Computed values

Within PBEsol on rescaled r²SCAN geometries, cleavage on the (210) plane of Mo (Im-3m) (with a stepped cut in a cell of 3.15 × 14.09 Å) (remark: not checked against measurements; may be of another magnetic state) is found to have a relaxed work of separation W$_{sep}$ for the lowest-energy structure found with r2SCAN (both surfaces combined) of 6.89 J m⁻². Within PBEsol on rescaled r²SCAN geometries, cleavage through a sheet of S on Cu sites in the (111) plane of copper (Fm$\bar{3}$m, no. 225) (S coverage 6.03 atoms nm⁻² or 1 per 3 primitive 1×1 cells, no net cell charge, cleavage through a 2.06 Å interlayer gap) (remark: not checked against measurements) is found to have a Griffith work of fracture after relaxation (both fracture surfaces together) of 1.991 J m⁻².